- Zn2Ca2SiGe in P-6m2: PET-OMAD-S (machine-learned potential) (remark: without LO-TO splitting) maximum zone-center phonon frequency (no LO-TO splitting) 313 cm^-1